DFT results

1. substitutional Cl (for Co) at the B20-CoSi/Ti (001)/(0001) coincidence interface, most stable site, one solute atom per 1.15 nm², matched at 6:15 surface cells, rotated by 0°, Ti strained by 3.4% and -0.5%: r2SCAN (remark: an idealized interface, with no sites tried inside the Ti; the partner has distorted; r2SCAN probably overstates its magnetism; a lower, rearranged form isn't counted; the host has moments that may be an artifact; the interface was relaxed in a higher electronic state) solute-to-nearest-Ti distance for the Cl solute 2.27 angstrom, solute-to-nearest-Si distance for the Cl solute 2.95 angstrom, Bader charge of the Cl solute -1.18 e, Hirshfeld spin moment of the Cl solute 0.00 μ_B, Voronoi volume V_V of solute Cl 14.3 Å^3